DFT results

Compound  Space group  System  Functional  Result
RbNa2Cu3P2  R-3m  -  DD-r²SCANH  computed direct band gap 1.185 eV
Sr6TeS4Se  C2/m  -  SCAN+rVV10  computed direct band gap 2.816 eV
tetragonal LiBSe$_{2}$  I$\bar{4}$2d  -  HSE06  computed direct band gap 2.838 eV; m$_{h}$* (harmonic average over directions) 0.373 m₀; median energy of optical transitions 7.150 eV
triclinic C$_{14}$H$_{22}$Cl$_{2}$Cu$_{2}$N$_{4}$O$_{2}$  P$\bar{1}$  6 GPa  LDA  computed direct band gap 0.847 eV
tetragonal Rb$_{2}$CaCl$_{2}$I$_{2}$  I4/mmm  -  DD-r²SCANH  computed direct band gap 6.721 eV
rhombohedral Na$_{5}$H$_{4}$F  R$\bar{3}$m  biaxially strained by +0.5% in the (0001) plane  HSE06  computed direct band gap 5.396 eV; elastic strain energy 0.100 meV/atom; mean in-plane stress σ$_{∥}$ (positive = tensile) 0.317 GPa
orthorhombic In$_{4}$P$_{2}$AsSb  Pmm2  -  HSE06  computed direct band gap 0.300 eV
rhombohedral ordered ZnS$_{0.75}$Te$_{0.25}$  R3m  2 GPa  HSE06  computed direct band gap 1.215 eV